Computed values

With r2SCAN, we obtain for Al<sub>3</sub>CuTi<sub>2</sub> [P3m1, #156] a lattice constant a of 2.837 angstrom and a c of 13.28 angstrom.
Calculations on a (100)-oriented film of GeLaTa (thickness: approx. 8 Å, indexing: ordered cell, substitution: Sc for outermost La) with HISS yield a calculated bandgap energy of 0.0 eV.
With PBEsol, we obtain for Cu substituting for Ni (site 1 of 3) in Cr3Ni5 [Cmmm] (1 in 20) (remark: doubtful) a substitutional energy of 0.3 eV.
Calculations on MgO<sub>4</sub>Te [P2/c, #13] with PBEsol yield a mean atomic volume of 11 A^3/atom.
With HSE06, we obtain for Mg on the Ag site in AgAlY [P3m1, #156] (substitution level 1/18) a DOS within ~0.4 eV of E<sub>F</sub> of 0.402 states/eV per atom.
With PBEsol, we obtain for Mn on the Mo site in MoNTa [P4/nmm, #129] (substitution level 1/8) a DOS within ~0.4 eV of E<sub>F</sub> of 0.328 states/eV per atom.
Calculations on a Hf<sub>3</sub>Mn<sub>2</sub>Pd(110) slab [P4/mmm, #123] (9.0 Å thick film) with HSE06 yield a net magnetization of 0.9 μB per atom.
With rVV10, we obtain for a CoNi<sub>2</sub>(0001) slab [P-3m1, #164] (6.0 Å thick film) a net magnetization of 1.1 μB per atom.